Calculated properties

alpha-quartz silicon(IV) oxide, phosphorus at the oxygen position (PO), charge +1, spin 1, about C1 symmetry, nucleus: P with 2 Si at 2.21 to 2.23 Å, part of the defect and with the most spin / r2SCAN on HSE06 geometries (remark: the ground state is unsure) / net unpaired spin inside the atomic Voronoi polyhedron 1.530 electrons
clean Cu(111) surface, reaction SiMe(NMe2)3 → C7H20N3Si* + H* (by C-H scission; SiMe(NMe2)3 = tris(dimethylamino)(methyl)silane), 0.88 nm² periodic slab model / r2SCAN+rVV10 / C–H separation at the saddle point for the bond that breaks 2.09 Å / lower limit of the transition-state imaginary frequency 67 cm^-1 / ZPE(TS) − ZPE(separated reactants) -0.14 eV
amorphous Si3N4 with 4.3 NH2 and 4.3 NH per nm², MoCl5 adsorbed on a full inhibitor layer of pivalic acid (bound by tBuCOOH + NH2* → C5H9O2* + NH3; 3.4 per nm²), less one molecule per cell,, 1.16 nm² cell / rev-vdW-DF2//r2SCAN+rVV10 (remark: not checked against measurements; one patch of a glass that a learned potential made; the slab has a lower form) / adsorption energy of the intact molecule, negative when bound -0.97 eV
Al(N(CH3)2)2Cl adsorbed on the Al-terminated Al3Ti(110) surface / optB88-vdW//rev-vdW-DF2 (remark: the same calculation in rev-vdW-DF2 missed its lab check) / adsorption energy (negative values indicate binding) -2.85 eV / ΔE_f (vs. Al(s), CH4(g), NH3(g), HCl(g), H2(g)) -0.98 eV
the reaction Ti(cyclo[CCHCHCHCH])* → Ti* + cyclo[CCHCHCHCH]* on Si-terminated C54-TiSi2(111) precovered with 2.2 Ti(Cp) per nm², 1.82 nm² cell / r2SCAN+rVV10//rev-vdW-DF2 (remark: the same calculation in rev-vdW-DF2 missed its lab check on clean surfaces' barriers; only an estimate, as no saddle converged; the clean surface's cell may differ in width) / coverage-induced shift of the transition-state energy from its clean-surface value, both relative to the gas phase 0.29 eV
HBr on the bare MgO(100) surface, coverage 0.71 per nm², reacted: split into Br (on Mg) and H (on O), 1 Br-H bond opened / ωB97M-V//r2SCAN+rVV10 (remark: not checked against measurements; other products may be lower) / reaction energy for chemisorption from the gas, with reaction at the surface (negative = exothermic) -1.45 eV
aqueous-phase process Si(NH2)(NHSiH3)3 + H3PO4 → NH3 + Si(NHSiH3)3(OP(O)(OH)2), solutes in molecular (undissociated) form, 1 M in pure water, implicit solvation only / LC-ωPBE-D3(BJ)/SMD//B3LYP-D4 (remark: checked against only a few measurements) / reaction Gibbs energy Δ_rG at 25 °C -41.9 kJ/mol
gaseous GaEtCl2 / PBE0-D3(BJ) / permanent dipole moment 3.14 D / highest occupied molecular orbital (HOMO) energy -8.45 eV / theoretical HOMO/LUMO gap, ΔE_H-L 7.27 eV / zero-point vibrational energy 177.4 kJ/mol / S°(298 K) 377 J/(mol K) / harmonic frequency of the strongest IR band 427 cm^-1
gas-phase dissociative electron attachment e⁻ + GeCl2(NMe3) → GeCl2⁻ + NMe3 / PBE0-D3(BJ)//ωB97X-D3(BJ) (remark: not checked against measurements) / thermodynamic threshold energy at 0 K -0.32 eV
dissociation of adsorbed C2H5 into adsorbed CH3CH and an adsorbed H atom on Si-terminated MnP-type RhSi(011) (axes b < a < c) / r2SCAN+rVV10//rev-vdW-DF2 (remark: not checked against measurements) / ΔE_r (each adsorbed species calculated separately) 0.73 eV
gaseous AlH(SMe), name: hydrido(methanethiolato)aluminium / B2GP-PLYP-D3(BJ)//ωB97X-D3(BJ) (remark: not checked against measurements) / vertical ionization energy 7.66 eV / adiabatic ionisation energy 6.87 eV / VEA 1.01 eV / adiabatic EA 1.41 eV / anion vertical detachment energy 1.72 eV
gas-phase dissociative attachment (e + CF3CH=CHCF3 → F + CF3CHCHCF2⁻), parent molecule: (E)-1,1,1,4,4,4-hexafluoro-2-butene / ωB97M-V//ωB97X-D3(BJ) (remark: not checked against measurements) / thermodynamic threshold energy at 0 K 3.25 eV
C2H4 on tetragonal MoSi2(112) with Si termination / rev-vdW-DF2 / change in zero-point energy upon adsorption 0.07 eV / Bader net charge Q_ads -1.15 e / ΔΦ upon adsorption (1 adsorbate per 1.24 nm²) -0.24 eV / highest adsorbate normal-mode frequency (harmonic approximation) 3005 cm^-1
[Ni(C2H3O3)(H2O)4]+ (solvent: water), octahedral, triplet, ligand bound by 1 alcohol OH and 1 carboxyl O, protonated at coordinated alcohol O; ligand, in any protonation state: glycolate / B3LYP-D4/C-PCM with no outer waters / distance from the most positive H to its bonded O atom 0.971 Å / ZPE 408.0 kJ/mol / nickel coordination number (CN) 6
splitting of chemisorbed SiH2F into adsorbed SiH2 and a fluorine adatom on Si-terminated Mo5Si3(110) / r2SCAN+rVV10//rev-vdW-DF2 (remark: the same calculation in rev-vdW-DF2 missed its lab check) / E_TS − E_IS, with the adsorbed reactant as initial state 1.22 eV
gas-phase dissociative ionization e⁻ + GeMe2(NH2) → GeMe(NH2)⁺ + CH3 + 2 e⁻ / ωB97M-V//ωB97X-D3(BJ) (remark: not checked against measurements) / thermodynamic threshold energy at 0 K 9.60 eV
rutile germanium(IV) oxide, tin at the germanium position (SnGe), defect charge q = 0, n_def = 1 × 10^20 cm^-3, orientation-averaged / PBEsol (partly with r2SCAN force constants) + T-matrix and Boltzmann transport (remark: the same calculation in r2SCAN missed its lab check) / lattice thermal conductivity κ_L at 200 K 63.3 W/m-K / lattice thermal conductivity κ_L at 400 K 28.3 W/m-K / lattice thermal conductivity κ_L at 600 K 18.3 W/m-K
indium gallium zinc oxide (space group P2/m, no. 10), tin at the indium position complexed with a zinc-on-gallium antisite defect (SnIn–ZnGa), ordered cations, ground-state configuration in each charge state / DD-r2SCAN (remark: not checked against measurements) / V_rel (q = 0) 1.2 Å³ / dE_f/dε for biaxial strain in the (001) plane, tension positive, q = 0 21 meV/% / strain coefficient of the formation energy for uniaxial stress along [100], tension positive, charge state q = 0 16 meV/%
50% Zr-substituted polar orthorhombic HfO2 (Pca21) with layer-by-layer dopant filling of adjacent cation planes normal to b, fully relaxed Hf16Zr16O64 supercell, single-domain, x_1 along the long axis and x_3 along P, with P referenced to fluorite / LDA (remark: not checked against measurements) / elastic modulus C44 91 GPa / elastic modulus C55 98 GPa / elastic modulus C66 138 GPa
antipolar orthorhombic (Pbca) ZrO2 with Ce on 25% of the cation sites, stress-free, one quasi-random Zr24Ce8O64 cell / HSE06 on r2SCAN+rVV10 geometries (remark: not checked against measurements) / theoretical E_g (counting any defect levels) 3.8 eV
perovskite-type SrTiO3 with 1 Ti atom and 2 O atoms removed from a cell of 8 formula units, most stable arrangement identified, P1 cell fully relaxed at 0 GPa / r2SCAN+rVV10 (remark: not checked against measurements) / effective coordination number (ECN) of titanium 5.4 / maximum titanium offset with respect to its site in the ideal structure 0.21 Å / maximum oxygen offset with respect to its site in the ideal structure 0.26 Å
an O vacancy with added H near the interface of amorphous Al2O3 on amorphous InGa3Zn2O8, 2.6 Å into the amorphous InGa3Zn2O8 from interface 1 / r²SCAN (remark: one site in one model; includes a wider rearrangement of the stack; a lower structure may be missing; the passivant doesn't stay bonded at the defect; not checked against measurements) / passivation reaction energy referenced to H2 molecules, with the Fermi level at mid-gap of amorphous InGa3Zn2O8 (negative = exothermic) -1.19 eV
pseudomorphic Au on Pt(100), 3 monolayers / r2SCAN+rVV10 (remark: the program warned about an electronic state) / work function 5.25 eV / d_min(first layer–Pt_sub) 2.87 Å / Bader charge per atom in the first layer 0.03 e / magnitude of the Hirshfeld spin moment per top-layer atom 0.00 μ_B / top-layer ε_d relative to E_F -3.63 eV
Si(111), with one H on each top Si atom, after replacing 2.6 H per nm² by Cl, reaction H(surface) + HCl(g) → Cl(surface) + H2(g), 1.15 nm² cell / RPBE//r2SCAN+rVV10 (remark: r2SCAN+rVV10 missed its lab check on metals) / mean reaction energy between zero coverage and this coverage -0.64 eV / incremental reaction energy, averaged from 0.9 per nm² up to this coverage -0.63 eV
amorphous In-Ga-Zn oxide (In:Ga:Zn = 1:3:6), H atom (neighbours Ga at 1.78 Å (which has 5 O); nearest O at 2.40 and 2.46 Å) with the most spin in its sphere at interstitial H (charge 0; as H on metal; nearest metals Ga at 1.8 Å, Ga at 2.5 Å, Zn at 2.7 Å, Zn at 3.1 Å and Zn at 3.3 Å) / HSE06 on r2SCAN geometries (remark: a learned potential made the glass; this form is never the stable one in HSE06) / integrated s spin density within the atom's PAW sphere 0.275 electrons
a-In–Ga–Zn–O with cation ratio In:Ga:Zn = 3:1:1, Zn atom (bonded to 4 O at 1.92 to 2.11 Å), melt-quench model no. 3, without defects / HSE06 on r2SCAN geometries (remark: such values missed their lab check; a learned potential made the glass) / C_Q(⁶⁷Zn) -31.5 MHz
TiI4 adsorbed on fluorinated α-Al2O3(0001), with 15.3 bridging F per nm², coverage 0.73 per nm², intact / rev-vdW-DF2//r2SCAN+rVV10 (remark: not checked against measurements) / E_ads (negative for stable adsorption) -0.39 eV
gaseous MnI(CO)3, name: tricarbonyliodomanganese / ωB97M-V//ωB97X-D3(BJ) (remark: a ground state's spin is unsure) / ground-state 2S + 1 value 1
Ca-Si co-doped wurtzite AlN with 25% Ca and 25% Si on the cation sites, cell and ions relaxed to zero stress, one Al24Ca12Si12N48 SQS cell, single ferroelectric domain / r2SCAN+rVV10 (remark: this method missed its lab check) / piezoelectric strain coefficient d31 -3.0 pm/V / piezoelectric strain coefficient d15 -2.6 pm/V
gaseous OEt, name: ethoxyl radical / ωB97X-D3(BJ) (remark: a structure keeps a stray imaginary mode) / Hirshfeld group charge of CH3 0.02 e / Hirshfeld group charge of CH2 0.12 e / O Hirshfeld charge -0.14 e / sum of Hirshfeld atomic spin populations over the CH3 group 0.01 / sum of Hirshfeld atomic spin populations over the CH2 group 0.17 / Hirshfeld spin population on the O atom 0.82
a-In–Ga–Zn–O with cation ratio In:Ga:Zn = 3:1:2, O atom (bonded to 2 In and 1 Zn at 1.91 to 2.12 Å), melt-quench model no. 3, without defects / r²SCAN (remark: such values missed their lab check; a learned potential made the glass; the sign means little, as η is near 1) / ¹⁷O quadrupole coupling constant (C_Q) 3.05 MHz / quadrupolar asymmetry 1
clean Ge(001)-2×1, reaction B (adatom) + Ge (top layer) → B (top layer) + Ge (adatom) (incorporation of an adatom), 2.56 nm² cell / r2SCAN+rVV10 (remark: not checked against measurements; includes a rearrangement of the surface) / E_inc (negative = favorable) -0.82 eV